{"formula": "HfGeO4", "sg": "P-421m", "case": "Si substituting for Ge, 1 in 4", "xc": "DFT (r2SCAN)", "substitution energy [eV]": -2.65}
{"formula": "Cd2GeAs4", "sg": "Pnma", "case": "Na substituting for Cd, 1 in 8", "xc": "hybrid DFT (HSE06)", "remark": "doubtful: it includes the strain energy of another functional's geometry", "substitution energy [eV]": 0.22}
{"formula": "MnFe3B4", "sg": "Pmm2", "case": "Cu(Fe) (site 3 of 3), sublattice concentration 1/12", "xc": "DFT (r2SCAN)", "remark": "doubtful", "substitution energy [eV]": 1.61}
{"formula": "AuCu2GeTe4", "sg": "I-42m", "case": "Br(Te), sublattice concentration 1/16", "xc": "PET-OMAD-S (machine-learned potential)", "substitution energy [eV]": -0.23}
{"formula": "MgCd5S6", "sg": "R3", "case": "Zn(Cd) (site 3 of 3), sublattice concentration 1/20", "xc": "PET-OMat-S (machine-learned potential)", "substitution energy [eV]": -0.21}
{"formula": "SrAgO2", "sg": "C2/m", "case": "Pt(Ag) (10-fold site), sublattice concentration 1/6", "xc": "SCAN", "remark": "doubtful: it includes the strain energy of another functional's geometry", "substitution energy [eV]": -0.70}
{"formula": "Au3Sb2", "sg": "R-3m", "case": "As(Sb), sublattice concentration 1/14", "xc": "DFT (PBEsol)", "substitution energy [eV]": 0.39}
{"formula": "Co2Pd9Au", "sg": "P4/mmm", "case": "Fe(Co), sublattice concentration 1/8", "xc": "DFT (r2SCAN)", "remark": "doubtful: it includes the strain energy of another functional's geometry", "substitution energy [eV]": -0.72}
{"formula": "Ti2Mo2CN3", "sg": "P3m1", "case": "Nb(Ti) (next to 3 C and 3 N), sublattice concentration 1/8", "xc": "PET-OMat-S (machine-learned potential)", "substitution energy [eV]": 1.16}
{"formula": "NaAuO2", "sg": "P21/m", "case": "K(Na), sublattice concentration 1/8", "xc": "DFT (PBEsol)", "substitution energy [eV]": -0.04}
{"formula": "wurtzite InAs", "case": "Al(In), sublattice concentration 1/18", "xc": "r2SCAN+SOC", "remark": "doubtful: it includes the strain energy of another functional's geometry", "substitution energy [eV]": -0.39}
{"formula": "BaSnO3", "sg": "Imma", "case": "Al substituting for Sn, 1 in 6", "xc": "SevenNet-l3i5+D3(BJ) (machine-learned potential)", "remark": "doubtful", "substitution energy [eV]": -1.45}
{"formula": "TiSi2", "sg": "C2/c", "case": "Ta(Ti), sublattice concentration 1/10", "xc": "DFT (PBEsol)", "substitution energy [eV]": 0.78}
{"formula": "La5Co2Sn", "sg": "Fmmm", "case": "Fe(Co), sublattice concentration 1/8", "xc": "PET-OMat-S (machine-learned potential)", "substitution energy [eV]": 0.58}
{"formula": "ordered Mg0.2Cd0.8Te", "sg": "R3m", "case": "S(Te) (site 5 of 5), sublattice concentration 1/20", "xc": "MACE-MPA-0 (machine-learned potential)", "substitution energy [eV]": -0.33}
{"formula": "La2PtGe3", "sg": "Pmm2", "case": "Ca substituting for La (next to 8 Ge and 4 Pt), 1 in 8", "xc": "DFT (PBEsol)", "substitution energy [eV]": 0.76}
{"formula": "Rb2Pt3S4", "sg": "Fmmm", "case": "Bi(S), sublattice concentration 1/16", "xc": "DFT (PBEsol)", "substitution energy [eV]": 1.94}
{"formula": "Cr2Ir", "sg": "Fd-3m", "case": "Sb(Cr), sublattice concentration 1/16", "xc": "PET-OMat-S (machine-learned potential)", "substitution energy [eV]": 2.17}
{"formula": "C38-type MnAlGe", "case": "Pd(Mn), sublattice concentration 1/8", "xc": "DFT (r2SCAN)", "substitution energy [eV]": -0.10}
{"formula": "Sr3RhN3", "sg": "P63/m", "case": "In(Rh), sublattice concentration 1/4", "xc": "PET-OMat-S (machine-learned potential)", "substitution energy [eV]": 0.30}
{"formula": "ordered Si0.5Ge0.25Sn0.25", "sg": "I212121", "case": "Ga(Si) (next to 2 Ge and 2 Si), sublattice concentration 1/16", "xc": "DFT (r2SCAN)", "substitution energy [eV]": -0.02}
{"formula": "ordered Sn0.2Ge0.2Si0.6", "sg": "R-3m", "case": "Sb(Sn), sublattice concentration 1/6", "xc": "DFT (r2SCAN)", "substitution energy [eV]": 0.61}
{"formula": "YScAl4", "sg": "F-43m", "case": "Zr substituting for Sc, 1 in 8", "xc": "PET-OMAD-S (machine-learned potential)", "substitution energy [eV]": -0.09}
{"formula": "SrMg11Pt", "sg": "C2/m", "case": "Ca(Sr), sublattice concentration 1/4", "xc": "DFT (r2SCAN)", "substitution energy [eV]": 0.10}